Ti3Se5 in P-1, neutral Ti vacancy (site 3 of 4), 32-atom cell by PBEsol → DOS near EF (about ±0.4 eV) 0.508 states/eV per atom
Cu2NiCo in P3m1, neutral Cu monovacancy (next to 3 Co and 9 Cu), 36-atom cell by PBEsol → DOS near EF (about ±0.4 eV) 0.888 states/eV per atom, spin polarization ratio near the Fermi energy -56.53 %, net spin magnetization integrated over the cell 19.95 μ_B, largest on-site spin moment 1.712 μ_B
Co12W2TaTi in Amm2 by EV93 → DOS near EF (about ±0.4 eV) 0.926 states/eV per atom
BiCu4Au8 in C2/m, neutral Au monovacancy (site 1 of 4), 26-atom cell by SG4 → DOS near EF (about ±0.4 eV) 0.355 states/eV per atom
Pb2IrNaO6 in R3, In-on-Pb substitution (site 1 of 2), 1 in 6 by optB86b-vdW → DOS near EF (about ±0.4 eV) 0.440 states/eV per atom
Bi2FeZr3Hf3 in P-62m, Ta-on-Zr substitution, 11.1% Ta by r2SCAN → DOS near EF (about ±0.4 eV) 0.726 states/eV per atom
Bi2Zr6As in P31m by r2SCAN → DOS near EF (about ±0.4 eV) 0.771 states/eV per atom
Al3Cu2Ag3 in P3m1 by AM05 → DOS near EF (about ±0.4 eV) 0.309 states/eV per atom
Cs4O5At in I4, N-on-O substitution (site 2 of 2), 1 in 15 by r2SCAN → DOS near EF (about ±0.4 eV) 0.239 states/eV per atom
AgAu2 in I41/amd, neutral Ag self-interstitial, 24-atom cell by SCAN → DOS near EF (about ±0.4 eV) 0.270 states/eV per atom
NiFeB in Pmma, neutral B monovacancy (next to 3 Fe and 6 Ni), 36-atom cell by r2SCAN+rVV10 → DOS near EF (about ±0.4 eV) 0.658 states/eV per atom, spin polarization ratio near the Fermi energy -57.01 %, net spin magnetization integrated over the cell 35.82 μ_B, largest on-site spin moment 2.825 μ_B
Cu3SbTe4 in Fmm2 by r2SCAN → DOS near EF (about ±0.4 eV) 0.343 states/eV per atom
Al5Ti2 in I4/mmm, neutral Ti monovacancy, 35-atom cell by r2SCAN → DOS near EF (about ±0.4 eV) 0.619 states/eV per atom
AlGa2 in P4/mmm, neutral Ga antisite on the Al site, 54-atom cell by HSE06 → DOS near EF (about ±0.4 eV) 0.339 states/eV per atom
Pd2Ti in I4/mmm, In-on-Pd substitution, 1 in 18 by rVV10 → DOS near EF (about ±0.4 eV) 0.606 states/eV per atom
La6SnO12 in R-3, neutral La vacancy, 38-atom cell by HSE06 → DOS near EF (about ±0.4 eV) 0.686 states/eV per atom
SnWV4 in Cmmm by LDA → DOS near EF (about ±0.4 eV) 0.956 states/eV per atom
Zr6C2N in P42/mnm by HSE06 → DOS near EF (about ±0.4 eV) 0.450 states/eV per atom
cubic rhenium(VI) oxide, H-on-O substitution, 1 in 24 by r2SCAN → DOS near EF (about ±0.4 eV) 0.225 states/eV per atom
ZnHf3O in Cmcm by r2SCAN+rVV10 → DOS near EF (about ±0.4 eV) 0.538 states/eV per atom
TaCr2 in Fd-3m by GAM → DOS near EF (about ±0.4 eV) 1.065 states/eV per atom
Si4GeSn3 in Pmm2, Co-on-Si substitution (site 3 of 3), 1 in 16 by HSE06 → DOS near EF (about ±0.4 eV) 0.121 states/eV per atom
Cu9Ni3Y in P-1, Pd-on-Ni substitution (next to 8 Cu and 2 Ni), 1 in 6 by LDA → DOS near EF (about ±0.4 eV) 0.498 states/eV per atom
Al (aluminium) in I4/mmm, substitutional Bi, 1 in 36 by HISS → DOS near EF (about ±0.4 eV) 0.333 states/eV per atom